- ε-FeSi-type nickel monosilicide, Cu_Ni, 1 of 16 replaced: LAK (remark: doubtful: it includes the strain energy of another functional's geometry) substitution energy E_sub 1.53 eV
- Ti2TaNb3Mn6 in I4mm: PBEsol heat of formation -0.24 eV/atom
- ordered Ta0.5Nb0.5Al in P4/mmm, Mo_Ta, 1 of 8 replaced: r²SCAN length of lattice vector a 3.979 Å, cell parameter along the c axis 4.174 Å, avg. dopant–NN distance (12 neighbors) 2.841 Å, volume change per atom -0.539 %
- Zr2Pd3NiAl2 in P3m1, V_Al^{0} (next to 3 Ni and 3 Pd), cell size N_atoms = 32: SCAN+rVV10 mean density of states in a window of roughly ±0.4 eV centred on E_F 0.544 states/eV per atom